| formula | system | theory | remark | result |
|---|---|---|---|---|
| perovskite SrTiO3:Ba (1 Ba_Sr per 4 f.u.) | (110) film clamped to the lattice of SrRuO3, space group Pm, pseudocubic axes a ≤ b, single domain at 0 K and fixed strain | GGA-PBEsol | the same calculation in r2SCAN+rVV10 missed its lab check; functionals give different space groups; for one orientation of the dopants; seems to include a switch that may be irreversible; the cell is polar, so this may be a frozen ferroelectric's response; omits the quantum motion that keeps real SrTiO3 non-polar | permittivity between fields of ±1 MV/cm (normal to the film) 342; polarization induced by 1 MV/cm (normal to the film, in the stiffer sense) 6.98 μC/cm²; energy density stored at 1 MV/cm (normal to the film, in the stiffer sense) 3.17 J/cm³ |
| interstitial N at the coincidence interface of RuAl(110) with N-terminated TiN(111) | areal solute density 1/1.64 nm⁻², commensurate 13:21 surface cells, θ = 11.3°, ε(TiN) = 1.7%, -1.2% | r²SCAN | this method missed its lab check; an idealized interface, with no sites tried inside the TiN; the host has moments that may be an artifact | Rice-Wang change in the work of separation per solute atom (negative if embrittling) (solute on the TiN fracture surface) 0.37 eV; change in the work of separation per area (solute on the TiN fracture surface) 0.04 J/m² |